First-principles data

| Crystal | System | Functional | Surface energy [J/m2] |
|---|---|---|---|
| alpha-sodium trioxovanadate(V) | (001) face, film thickness 11.1 Å | MACE-MPA-0 (machine-learned potential) | 0.48 |